First-principles data

* Ru in P63/mmc, C-C pair (interstitial C), 96-site supercell, 2.75 Å apart, sharing 2 host neighbours, each C beside 6 Ru: RPBE on rescaled r²SCAN geometries (remark: not checked against measurements; may not be converged with the cell's size) binding energy Eb (positive values indicate an attractive interaction) -0.304 eV
* calcium and tantalum co-doped AlN, hexagonal BN-like polymorph with planarity enforced, 16.7% and 8.33% of cation sites respectively, stress-free, Al36Ca8Ta4N48 SQS supercell, one configuration: r²SCAN+rVV10 (remark: not checked against measurements) energy above the wurtzite phase 204.4 meV per formula unit
* amorphous indium gallium zinc oxide with an atomic ratio of In:Ga:Zn = 4:1:1, O atom (bonded to 3 In; to 3 In and 1 Zn without the defect; 3.46 Å from the defect) at interstitial H (charge -1; as H on metal; nearest metals In at 1.8 Å, In at 2.5 Å, In at 2.9 Å, Zn at 3.3 Å and Zn at 3.5 Å): HSE06 on r²SCAN geometries (remark: such values missed their lab check; a learned potential made the glass; usually not the lowest form at this charge; includes a lasting rearrangement of the glass) C_Q(¹⁷O) 5.15 MHz
* (0001) surface of β-Si3N4 with 6.0 OH and 6.0 NH groups per square nanometre, dimethylbis(methylcyclopentadienyl)hafnium adsorbed, 1.50 nm² slab cell, gas phase at 10 Pa: transition-state theory on HSE06-D3(BJ)//r²SCAN+rVV10 (remark: not checked against measurements; the slab has a lower form) log10 of the equilibrium fractional coverage by the intact molecule at 250 °C, ignoring reactions -6.8
* the Ti-terminated rock-salt TiN(111) / bcc Mo(110) junction, listed from the bottom up, matched at 9:10 surface cells, strained by up to 0.7%, close-packed rows parallel: r²SCAN + Landauer transport (remark: this method missed its lab check on sharp joins of pure metals; an idealized interface) area-specific resistance 1.47 fΩ m², mean probability of reflection for electrons arriving from the underlying TiN 66.8 %, mean electron reflectivity seen from the upper Mo 61.8 %, area-normalized Landauer conductance 0.4380 ×10¹⁵ S/m²
* reaction CN* → C* + N* on Si-terminated tetragonal MoSi2(112): r²SCAN+rVV10//rev-vdW-DF2 (remark: the same calculation in rev-vdW-DF2 missed its lab check; the surface itself rearranges; a much lower path may exist) activation barrier relative to the adsorbed reactant 2.08 eV
* GaN:Mg (P6_3mc, N_Mg = 6.1×10²⁰ cm⁻³, substitutional on 1.39% of the Ga sublattice), neutral dopants in a periodic supercell, undoped r2SCAN lattice parameters, without SOC: LAK on r²SCAN geometries (remark: not checked against measurements) Fermi velocity relative to that of the undoped band, corrected for supercell zone folding 0.93, unfolded-band spectral weight at kF 77 %, Mg-derived fraction of the band at the Fermi level EF 0.5 %, percentage contribution of the replaced atom to the undoped band at the Fermi level 0.3 %
* TiN in Fm-3m, uniaxial tension along [111] superimposed on a constant hydrostatic pressure of 4 GPa, other stress components relaxed, stress and strain relative to the hydrostatic state: RPBE (remark: past the first instability in r2SCAN) true stress at 32.5% tensile strain 95.2 GPa, true stress at 35% tensile strain 98.1 GPa, true stress at 37.5% tensile strain 100.4 GPa, true stress at 40% tensile strain 101.8 GPa, true stress at 42.5% tensile strain 102.3 GPa, true stress at 45% tensile strain 101.3 GPa
* OH-terminated α-quartz SiO2(0001) with 9.7 OH nm⁻² as geminal silanols, C atom (in C12H31N4W; bonded to 3 H and N; C-N 1.45 Å; one of 2 alike) of reacted W(NtBu)2(NMe2)2 (turned into C12H31N4W (with H from the slab, on O)), surface coverage 0.70 nm⁻²: r²SCAN ΔSCF on r²SCAN+rVV10 geometries (remark: its lab check passed, but had no case like this; other products may be lower) C 1s binding energy (referenced to the vacuum level of the adsorbate-free surface, calibrated to one measured line) 290.58 eV
* a 6-atom Cu cluster on monolayer 1T-SnS2, unreacted with the surface: PBEsol (remark: the same calculation in r2SCAN+rVV10 missed its lab check; a larger cell may hold a lower, longer shape; rests on an intact structure that is metastable against reacting with the surface; the flat form isn't level) energy of the heaped or upright form less the flat-lying form -0.42 eV
* near-interfacial V_O defect with one N atom added, a-HfO2 on a-In3GaZn2O8, 0.0 Å into the a-HfO2 from interface 2: HISS (remark: one site in one model; shallow levels aren't counted; includes a wider rearrangement of the stack) thermodynamically stable charge state with EF at the valence band maximum of amorphous In3GaZn2O8 4 e, stable charge state at the CBM of amorphous In3GaZn2O8 -1 e
* AlB2-type VB2 in P6/mmm: PBEsol + Boltzmann transport with electron-phonon scattering (remark: the same calculation in r2SCAN missed its lab check) phonon-limited electrical resistivity along a at 295 K 8.00 micro-ohm cm, electrical resistivity due to phonon scattering at 295 K, current along c 6.01 micro-ohm cm, phonon-limited electrical resistivity at 295 K from the direction-averaged conductivity 7.20 micro-ohm cm, electron mean free path λ at 295 K, from the ρλ product and the phonon-limited resistivity 9.79 nm
* monolayer NbOI2 in the NbOI2-type structure, at -2% strain along the metal-oxygen chain axis with the other axis held, relaxed from a polar start: r2SCAN (remark: not checked against measurements; it has no polar well) lattice constant along the metal-oxygen chain axis 3.837 Å, lattice constant along the halogen-bridged axis 7.550 Å, thickness d (outermost atomic plane to outermost atomic plane) 4.60 Å, metal dimerization (long minus short metal-metal distance across the halogen bridges) 1.289 Å, 2D stress along the metal-oxygen chain axis (positive if tensile) -2.35 N/m, 2D stress along the halogen-bridged axis (positive if tensile) -0.10 N/m
* clean (110) facet of W, reaction Mo(C6H6)2 → C12H11Mo* + H* (by C-H scission) at a full inhibitor layer of acetic acid (bound by AcOH → C2H3O2* + ½ H2; 7.4 per nm²), less one molecule per cell,, surface cell area 1.48 nm²: r²SCAN+rVV10 (remark: not checked against measurements; a higher saddle may lie on the way; a lower path may exist; a spectator ligand has slipped on or left its metal; a structure isn't fully relaxed) apparent activation energy relative to the separated reactants 4.01 eV, inhibitor-induced shift in transition-state energy (inhibited minus uninhibited surface, each at its best site) 7.85 eV
* Ruddlesden-Popper Ba4Zr3O10, stress-free, space group Cmce, the ideal Ruddlesden-Popper cell's axes a ≤ b, single domain at 0 K and fixed strain: LDA (remark: its symmetry isn't settled; one mode may be slightly unstable) static relative permittivity εr (lowest principal value) 28.3, middle eigenvalue of the static dielectric tensor 42.6, maximum principal static relative permittivity 55.1
* w-ZnO:Mg with Mg at 66.7% of cation sites, (0001) thin film under +1% biaxial strain, one quasirandom Mg32Zn16O48 supercell, monodomain state: r2SCAN (remark: not checked against measurements) piezoelectric coefficient e33 1.84 C m⁻², piezoelectric coefficient e31 -0.63 C m⁻², piezoelectric coefficient e15 -0.37 C m⁻², piezoelectric modulus e31,f of a laterally clamped film -1.96 C m⁻²
* gaseous GeMe3(OSiH3), name: trimethyl(siloxy)germane: ωB97X-D3(BJ) zero-point energy 3.820 eV
* gaseous InH3(OMe2)⁺, doublet, rearranged, cation of: (dimethyl ether)trihydridoindium: ωB97X-D3(BJ) (remark: DFT may falsely share the charge between the ion's pieces) Hirshfeld charge on In 0.46 e, integrated spin density on the In atom (Hirshfeld partitioning) 0.54
* amorphous indium gallium zinc oxide with an atomic ratio of In:Ga:Zn = 4:2:3, metal with a share of the trapped electrons at an O vacancy holding one H (charge -1; with two electrons trapped on metals): r2SCAN (remark: such values missed their lab check, which had only other elements; a learned potential made the glass; most sites may ionize in a larger cell; some sites include a lasting rearrangement of the glass; most sites are probably less stable than at charge +1) unsigned ¹¹⁵In QCC (C_Q), avg. of the 7 sites with In–O CN of 4 234 MHz
* bare Cu(111), reaction Cu(hfac)2 → Cu(hfac)* + hfac* (Cu(hfac)2 = bis(hexafluoroacetylacetonato)copper), 1.48 nm² cell, gas at 10 Pa: transition-state theory on rev-vdW-DF2//r²SCAN+rVV10 (remark: this method missed its lab check on sticking probabilities; a lower, reacted state exists) log10(k_−1/s⁻¹) for the reverse step at 250 °C 9.8
* gaseous InH2(NH3)⁺, singlet, cation of: amminedihydridoindium: ωB97X-D3(BJ) Hirshfeld charge on In 0.78 e, Hirshfeld atomic charge of each terminal H bound to the In centre -0.06 e, stockholder (Hirshfeld) charge on the ammine group 0.35 e
* amorphous hydrogenated carbon (a-C:H) containing 36 at.% hydrogen (C96H54 model), one Ne atom, at one supercell's bottleneck, with a closest Ne–H contact of 1.85 Å and its centre 1.65 Å from the nearest atom of the empty host: rev-vdW-DF2 on r²SCAN+rVV10 geometries (remark: not checked against measurements; the glass is a bond-switching model) gas permeation barrier, taken as the maximum insertion energy along the easiest path through the glass with respect to the free gas 0.96 eV, diffusion barrier (highest point on the lowest-barrier path through the glass, relative to the lowest-energy site) 1.02 eV
* H in-diffusion at Si-terminated CoSi2(111), the most weakly bound atom of an adsorbed layer of 10.1 H atoms/nm² (5 per cell), with the others left on the surface, from its most stable site up to 2.58 Å deep to that 2.58 to 5.16 Å deep, no tunneling: RPBE + harmonic transition-state theory on rescaled rev-vdW-DF2 geometries and vibrations (remark: not checked against measurements; the thin clean slab is slightly more stable with its upper planes slid) log₁₀ rate constant (s⁻¹) at 200 °C 10.9, log₁₀ rate constant (s⁻¹) at 300 °C 11.3, log₁₀ rate constant (s⁻¹) at 400 °C 11.5
* gaseous MnH(CO), name: carbonylhydridomanganese: ωB97M-V without VV10//ωB97X-D3(BJ) permanent dipole moment 0.74 D
* amorphous InGaZnO4 of low density (5.24 g/cm³), O atom (bonded to 2 In and 1 Zn; 3.89 Å from the defect) at an O vacancy (charge +2; the missing O was bonded to 1 In, 1 Ga and 1 Zn; nearest metals In at 2.6 Å, Zn at 2.9 Å and Zn at 3.4 Å): r2SCAN (remark: such values missed their lab check; a learned potential made the glass; includes a lasting rearrangement of the glass) C_Q(¹⁷O) 4.49 MHz, EFG asymmetry parameter η 0.46
* ZrBr4 as a crystalline solid, molecular crystal, space group Pa-3, 8 formula units per primitive cell, hypothetical packing copied from the Ti analogue: rev-vdW-DF2 (remark: this method missed its lab check on differences between like compounds; the real compound may be bridged, and far less volatile) ΔZPE of sublimation -1.2 kJ mol⁻¹
* CH3CCH(ads) → CH3CC(ads) + H(ads) on the Rh(111) surface: RPBE//rev-vdW-DF2 (remark: not checked against measurements) reaction energy relative to isolated adsorbed species, without coadsorbate interactions 0.37 eV
* 3C-SiC in F-43m, B on C's site, charge -1, no free-carrier scattering, 1e20 defects/cm³: HSE06 (partly with r²SCAN force constants) + T-matrix and Boltzmann transport (remark: the same calculation in r2SCAN missed its lab check on dopants that give free carriers; the defect's scattering is probably a little low; the change in the bonds probably reaches beyond the atoms calculated) phononic thermal conductivity kph at 200 K 854 W/m·K, phononic thermal conductivity kph at 400 K 334 W/m·K, phononic thermal conductivity kph at 600 K 208 W/m·K
* a shorted capacitor of tetragonal (P4mm) PbTiO3 (001) between Ag(001) electrodes, 17 cation planes thick, ending in TiO2, fcc Ag strained to fit the film, abrupt single-domain model: RPBE on r²SCAN+rVV10 geometries (remark: the same calculation in HSE06 missed its lab check; the electrode is strained by up to 5.0%; carriers spilled into the film in r2SCAN+rVV10, so barriers and fields reflect a pinned band edge, not the interface) conduction-band offset from the electrode Fermi level (P away from the interface) 0.61 eV, conduction-band offset from the electrode Fermi level (P toward the interface) -0.49 eV, hole barrier Φh at the interface with negative bound polarization charge 1.07 eV, hole Schottky barrier height with polarization pointing toward the interface 2.17 eV
* reaction NH2* + O* → NH* + OH* on Ni/Si-terminated NiSi(010) (axes b < a < c): rev-vdW-DF2 N-H separation at the saddle point for the dissociating bond 1.23 Å, H-O separation at the saddle point for the nascent bond 1.36 Å, transition-state imaginary-mode wavenumber with immobile slab atoms, sign dropped 1080 cm-1, net QTAIM charge on the adsorbate in the transition state -2.21 e, zero-point energy contribution to the forward activation barrier -0.13 eV
* polar orthorhombic (Pca21) ZrO2 with Sr on 6.25% of the cation sites and compensating vacancies on 3.12% of the O sites, (001) film at -2% biaxial strain, one quasi-random Zr30Sr2O62 cell, single domain, axis 1 the long one and 3 along the polarization as counted from fluorite: r²SCAN+rVV10 (remark: not checked against measurements) elastic stiffness C44 86 GPa, elastic stiffness C55 83 GPa, elastic stiffness C66 114 GPa
* rearranged form of fluorinated β-Ga2O3(010), with terminal F and bridging F, after replacing 1.5 O per nm² by 2 F each, removal of one surface atom as GaF3(g), 1.37 nm² supercell: RPBE//r²SCAN+rVV10 (remark: not checked against measurements; an upper bound) minimum removal energy over the sites sampled, any ligands coming from the surface 1.30 eV